HISS predicts that the (10-10) surface of Na3Ba3PBi2 in P-62m (21.7 Å film) has a conduction band minimum below the vacuum level of 2.32 eV.
HSE06 hybrid DFT gives the (110) surface of AcSCl in F-43m (7.4 Å film) a conduction band minimum below the vacuum level of 1.51 eV.
HSE06 hybrid DFT gives the (101) surface of RbCaCl3 in P4/mbm (4.4 Å film) a conduction band minimum below the vacuum level of 1.42 eV.
DFT-LDA gives the (001) surface of RbNaZnS2 in C2/c (10.6 Å film) a conduction band minimum below the vacuum level of 2.62 eV.
N12-SX gives the (010) surface of FeAsTe in P21/c (9.1 Å film) a conduction band minimum below the vacuum level of 4.55 eV.
DFT (PBEsol) predicts that a (110) slab of lanthanum copper fluoride (LaCu2F6) in C2/m (t_film = 7.4 Å) has a conduction band minimum below the vacuum level of 5.25 eV.
r²SCAN+D3(BJ) predicts that a two-dimensional crystal of ordered Hf0.8Zr0.2Se2 in C2/m (2-layer-thick film) has a conduction band minimum below the vacuum level of 5.03 eV.
HISS predicts that a (11-20) slab of cesium scandium sulfide (CsScS2) in R3m (t_film = 9.6 Å) has a conduction band minimum below the vacuum level of 1.29 eV.
HSE06 hybrid DFT gives a two-dimensional crystal of HfSn2S2Se4 a conduction band minimum below the vacuum level of 5.27 eV.
r2SCAN meta-GGA predicts that a (11-20) slab of intermetallic BaSrPt in P3m1 (t_film = 4.4 Å) has a conduction band minimum below the vacuum level of 2.31 eV.
r2SCAN meta-GGA gives a (010) slab of Ba7Sb4O in C2/m (t_film = 8.5 Å) a conduction band minimum below the vacuum level of 2.23 eV.
r2SCAN meta-GGA gives a (11-20) slab of SrCoAsO6 in P312 (t_film = 7.3 Å) a conduction band minimum below the vacuum level of 6.32 eV.
DFT (PBEsol) predicts that the (010) surface of LuHOSe in P21/m (5.8 Å film) has a conduction band minimum below the vacuum level of 2.60 eV.
HISS predicts that a (11-20) slab of hafnium gold nitride (HfAuN) in R-3m (t_film = 10.5 Å) has a conduction band minimum below the vacuum level of 3.67 eV.
HISS predicts that a two-dimensional crystal of GeSiS3 in P21/c (2-layer-thick film) has a conduction band minimum below the vacuum level of 3.28 eV.
r2SCAN meta-GGA gives the (11-20) surface of SrTa2O6 in P-31m (7.9 Å film) a conduction band minimum below the vacuum level of 3.09 eV.